Computed values

At the HSE06 level, a calcium atom occupying an aluminum lattice site neighboring a hydrogen interstitial defect in sapphire (Al2O3) (charge +1, spin 1/2, about C1 symmetry, nucleus: Al with 6 O at 1.79 to 2.03 Å, 2.01 Å from the atom with the most spin) (remark: the isotropic part lacks core polarization) shows an isotropic ²⁷Al HFCC of -13.4 MHz and a ²⁷Al anisotropic hyperfine constant b (A∥ = a + 2b) of 0.62 MHz.
At the DD-PBE0 on HSE06 geometries level, B on Al's site next to a vacancy of N in wurtzite AlN (space group P63mc) (charge 0, spin 1/2, about Cs symmetry, nucleus: Al with 4 N at 1.88 to 1.91 Å, 2.87 Å from the atom with the most spin, mean of 2 alike, the lower in isotropic coupling's size of 2 such) (remark: the isotropic part lacks core polarization) shows an isotropic ²⁷Al HFCC of 13.3 MHz and a ²⁷Al anisotropic hyperfine constant b (A∥ = a + 2b) of 1.69 MHz.